Simulation summary

Crystal & Space group & Case & Functional & Remark & Lowest frequency of resonant phonon scattering, identified from phase shifts, sharp or broad [THz] \\
\hline
cassiterite (SnO$_2$) & - & Mg dopant on a Sn site (Mg$_\text{Sn}$), net charge -2 e & r2SCAN + T-matrix & not checked against measurements; the defect's scattering is probably a little low; a charged defect's resonance can depend on the cell's size & 4.7 \\
cubic boron nitride & - & zinc atom occupying a boron lattice site, in the q = -1 charge state & PBEsol (partly with r2SCAN force constants) + T-matrix & not checked against measurements; the defect's scattering is probably a little low; a charged defect's resonance can depend on the cell's size & 6.8 \\
diamond cubic Si & Fd-3m & H on Si's site, charge +1, H relaxed off the site, like an interstitial beside a vacancy & r2SCAN + T-matrix & not checked against measurements; rough, as an atom is too loosely held to be harmonic & 2.0 \\
rock-salt MgO & - & H interstitial (H$_\text{i}$), net charge -1 e & r2SCAN + T-matrix & not checked against measurements; the defect's scattering is probably a little low; a charged defect's resonance can depend on the cell's size & 6.5 \\
alpha-Al$_2$O$_3$ & - & Co dopant on an Al site (Co$_\text{Al}$), q = -1, 3 unpaired spins & r2SCAN + T-matrix & not checked against measurements; the defect's scattering is probably a little low; a charged defect's resonance can depend on the cell's size; leaves out scattering by the defect's spin or reorientation & 5.5 \\
3C-SiC & F-43m & Ni on C's site, neutral & HSE06 (partly with r2SCAN force constants) + T-matrix & not checked against measurements; from a small supercell, whose images affect the defect strongly & 3.2 \\
zinc-blende GaAs & F$\bar{4}$3m & C dopant on a Ga site (C$_\text{Ga}$), net charge +1 e & r2SCAN + T-matrix & not checked against measurements; the defect's scattering is probably a little low; a charged defect's resonance can depend on the cell's size & 3.6 \\
zinc-blende BP & F$\bar{4}$3m & Ti dopant on a B site (Ti$_\text{B}$), charge state +1, Ti relaxed off-center & PBEsol (partly with r2SCAN force constants) + T-matrix & not checked against measurements; from a small supercell, whose images affect the defect strongly & 4.7 \\
diamond (C) & - & Ni interstitial (Ni$_\text{i}$), neutral charge state & HSE06 (partly with r2SCAN force constants) + T-matrix & not checked against measurements; from a small supercell, whose images affect the defect strongly; rough, as an atom is too loosely held to be harmonic & 1.7 \\
ZB InP & - & La dopant on an In site (La$_\text{In}$), neutral charge state & r2SCAN + T-matrix & not checked against measurements & 1.2 \\
β-Si$_3$N$_4$ & - & Sc dopant on a Si site (Sc$_\text{Si}$), net charge -1 e & PBEsol (partly with r2SCAN force constants) + T-matrix & not checked against measurements; the defect's scattering is probably a little low; a charged defect's resonance can depend on the cell's size; this method makes the pure crystal's conductivity far too high & 4.7 \\
wurtzite GaN & P63mc & interstitial O, charge -2 & HSE06 (partly with r2SCAN force constants) + T-matrix & not checked against measurements; the defect's scattering is probably a little low; a charged defect's resonance can depend on the cell's size & 7.8 \\